DFT results

## Nb5Te4 [#87]
r2SCAN results
Wad on MgO(001) (r2SCAN): 0.13 J/m2
r2SCAN interfacial energy with MgO(001): 1.33 J/m2
r2SCAN adhesion-to-cohesion ratio on the (001) surface of MgO: 0.17

## tetragonal Nb4N5(001) deposited on fcc Cu(111), lattice match 2
r2SCAN+rVV10 results
ideal work of separation (W_sep): 1.82 J/m2
smallest cross-interface atomic separation: 2.05 angstrom
ΔΦ (Nb4N5 relative to Cu): -1.83 eV